Simulation summary

Q: What does TPSS give for AlB2-type HfB2 (space group P6/mmm, No. 191) (+1% uniaxial strain along [0001])?
A: The D(E) averaged from about 0.2 eV below to about 0.2 eV above EF is 0.101 states/eV per atom, the elastic strain energy is 1.249 meV/atom and the axial stress under uniaxial loading (tensile positive) is 4.186 GPa.